When a Ga atom (bonded to 4 O; to 5 O without the defect; 2.46 Å from the defect) at an O vacancy holding one H (charge +1; as H on metal; the missing O was bonded to 1 In, 1 Ga and 2 Zn; nearest metals Zn at 2.0 Å, Zn at 2.0 Å, In at 2.2 Å, Ga at 2.5 Å and Zn at 3.4 Å) in amorphous In-Ga-Zn oxide (In:Ga:Zn = 1:1:2) is calculated with r2SCAN meta-GGA (remark: such values missed their lab check; a learned potential made the glass), the quadrupole coupling C_Q of ⁷¹Ga is -17.3 MHz and the field-gradient asymmetry η is 0.57.

We ran HSE06 on r²SCAN geometries on a Ga atom (bonded to 5 O; 3.76 Å from the defect) at an O vacancy holding one H (charge +1; as H on metal; the missing O was bonded to 2 Ga and 1 Zn; nearest metals Ga at 1.8 Å, Zn at 1.9 Å, Ga at 2.6 Å, Ga at 2.7 Å and Ga at 3.7 Å) in amorphous oxide with a metal composition of In:Ga:Zn = 2:1:1 (remark: such values missed their lab check; a learned potential made the glass) and found that its quadrupole coupling C_Q of ⁷¹Ga is 9.8 MHz.

When a Ga atom (bonded to 4 O; 2.38 Å from the defect) at interstitial H (charge +1; as a hydroxyl; nearest metals Ga at 2.4 Å, Zn at 2.4 Å, Zn at 2.6 Å, Zn at 2.9 Å and Zn at 3.2 Å) in amorphous InGaZnO₄ quenched at 270 K/ps is calculated with r2SCAN meta-GGA (remark: such values missed their lab check; a learned potential made the glass), the quadrupole coupling C_Q of ⁷¹Ga is 33.6 MHz and the field-gradient asymmetry η is 0.47.

We ran HSE06 on r²SCAN geometries on a Ga atom (bonded to 5 O; 2.68 Å from the defect) at an O vacancy (charge 0; the missing O was bonded to 1 In and 2 Ga; nearest metals Ga at 2.0 Å, In at 2.0 Å, Ga at 2.7 Å, Ga at 3.2 Å and In at 3.5 Å) in amorphous In-Ga oxide (In:Ga = 3:1) (remark: such values missed their lab check; a learned potential made the glass) and found that its quadrupole coupling C_Q of ⁷¹Ga is 35.2 MHz.

When a Ga atom (bonded to 4 O; 3.74 Å from the defect) at an O vacancy holding one H (charge +1; as H on metal; the missing O was bonded to 2 Ga and 1 Zn; nearest metals Ga at 2.0 Å, Ga at 2.0 Å, Zn at 2.9 Å, Ga at 3.2 Å and Ga at 3.3 Å) in amorphous In-Ga-Zn oxide (In:Ga:Zn = 1:3:2) is calculated with HSE06 on r²SCAN geometries (remark: such values missed their lab check; a learned potential made the glass), the quadrupole coupling C_Q of ⁷¹Ga is -8.4 MHz.

When a Ga atom (bonded to 4 O; 3.69 Å from the defect) at an O vacancy holding one H (charge -1; as H on metal; the missing O was bonded to 2 In and 1 Ga; nearest metals In at 1.8 Å, In at 2.1 Å, Ga at 2.1 Å, In at 3.7 Å and Ga at 3.7 Å) in amorphous In-Ga oxide (In:Ga = 1:1) is calculated with r2SCAN meta-GGA (remark: such values missed their lab check; a learned potential made the glass; metals trap two of the electrons, and in HSE06 such forms are almost never as stable as charge +1; the sign means little, as η is near 1), the quadrupole coupling C_Q of ⁷¹Ga is -4.5 MHz and the field-gradient asymmetry η is 0.90.

When a Ga atom (bonded to 5 O at 1.91 to 1.98 Å) in amorphous ternary oxide containing indium and gallium in a mole ratio of 1 to 5 (quenched sample no. 1, free of defects) is calculated with r2SCAN meta-GGA (remark: such values missed their lab check; a learned potential made the glass), the quadrupole coupling C_Q of ⁷¹Ga is 14.9 MHz and the field-gradient asymmetry η is 0.29.

When a Ga atom (bonded to 5 O; 2.80 Å from the defect) at interstitial H (charge -1; as H on metal; nearest metals Ga at 1.6 Å, Ga at 2.1 Å, Ga at 2.8 Å, Ga at 2.8 Å and Ga at 3.5 Å) in amorphous Ga₂O₃ (a-Ga₂O₃) is calculated with LAK on r²SCAN geometries (remark: such values missed their lab check; a learned potential made the glass; usually not the lowest form at this charge), the quadrupole coupling C_Q of ⁷¹Ga is -16.5 MHz.

We ran HSE06 on r²SCAN geometries on a Ga atom (bonded to 4 O at 1.80 to 1.90 Å) in amorphous oxide with a metal composition of In:Ga:Zn = 2:2:1 (quenched sample no. 5, free of defects) (remark: such values missed their lab check; a learned potential made the glass) and found that its quadrupole coupling C_Q of ⁷¹Ga is 28.5 MHz.

We ran HSE06 on r²SCAN geometries on a Ga atom (bonded to 4 O at 1.79 to 1.90 Å) (the lower in coupling of 2 such) in amorphous oxide with a metal composition of In:Ga:Zn = 3:2:1 (quenched sample no. 1, free of defects) (remark: such values missed their lab check; a learned potential made the glass) and found that its quadrupole coupling C_Q of ⁷¹Ga is -20.0 MHz.

We ran LAK on r²SCAN geometries on a Ga atom (neighbours O at 1.89, 1.96, 1.96 and 1.99 Å; H at 1.62 Å; nearest metal In at 3.21 Å; 1.62 Å from the defect) at an O vacancy holding two H (charge 0; as two H on metals; the missing O was bonded to 3 In and 1 Ga; nearest metals In at 2.2 Å, In at 2.2 Å, In at 2.2 Å, Ga at 2.3 Å and In at 3.1 Å) in amorphous oxide with a metal composition of In:Ga:Zn = 4:1:1 (remark: such values missed their lab check; a learned potential made the glass) and found that its quadrupole coupling C_Q of ⁷¹Ga is -20.2 MHz and its field-gradient asymmetry η is 0.30.

We ran LAK on r²SCAN geometries on a Ga atom (neighbours O at 1.82, 1.83, 1.88 and 2.03 Å; nearest metal Ga at 2.73 Å; 1.92 Å from the defect) at an O vacancy (charge +2; the missing O was bonded to 3 Ga and 1 Zn; nearest metals Ga at 1.9 Å, Zn at 2.4 Å, Ga at 2.4 Å, Ga at 2.5 Å and Ga at 3.2 Å) in amorphous ternary oxide containing gallium and zinc in a mole ratio of 5 to 1 (remark: such values missed their lab check; a learned potential made the glass) and found that its quadrupole coupling C_Q of ⁷¹Ga is 40.8 MHz and its field-gradient asymmetry η is 0.25.